Computed values

Ga$_2$NAs (R3m), biaxial ε$_∥$ = -0.8%, (0001) plane
functional: SevenNet-0 (machine-learned potential)
cell volume per atom: 17.8 Å^3/atom

TaCu2 (Fd-3m)
functional: DFT-PBEsol
bulk modulus B: 196 GPa

RuCu$_3$Al$_3$ (R3m)
functional: hybrid DFT (HSE06)
calculated band gap: 0.00 eV

NaAg$_2$AlBr$_6$ (Fm-3m)
functional: r²SCANh
calculated band gap: 2.04 eV

IrSbTe (P2$_1$3)
functional: DFT (r2SCAN)
reciprocal of the direction-averaged inverse hole effective mass: 0.286 m₀

Zr$_2$TiS$_2$Se$_4$ (P3m1)
functional: PET-OMat-S (machine-learned potential)
remark: doubtful: it includes the strain energy of another functional's geometry
ΔH$_f$: -1.32 eV/atom

ordered GaTe$_{0.25}$Se$_{0.25}$S$_{0.5}$, 2D sheet, +1.5% uniaxial strain along the shortest lattice vector, other dimensions fixed
functional: HSE06+D3(BJ)
calculated E$_g$ (direct): 2.443 eV

Fe$_5$Co$_2$Pd (I-4m2)
functional: DFT (r2SCAN)
density of states within about 0.2 eV of the Fermi energy: 0.687 states/eV per atom
spin polarization around the Fermi energy: -65.05 %
maximum atom-resolved spin moment: 2.934 μ_B